DFT results

Compound & Case & Functional & Remark & C_Q(¹⁷O) [MHz] & Asymmetry parameter η of the electric field gradient tensor \\
\hline
amorphous InGaZnO4 of low density (5.24 g/cm³) & O atom (bonded to 2 In and 2 Zn; to 1 In and 2 Zn without the defect; 3.43 Å from the defect) at interstitial H (charge -1; as a hydroxyl; nearest metals Zn at 2.4 Å, Zn at 2.5 Å, Zn at 2.6 Å, In at 3.1 Å and Ga at 3.3 Å) & r2SCAN meta-GGA & such values missed their lab check; a learned potential made the glass; metals trap two of the electrons, and in HSE06 such forms are almost never as stable as charge +1; includes a lasting rearrangement of the glass; the sign means little, as η is near 1 & -3.51 & 0.97 \\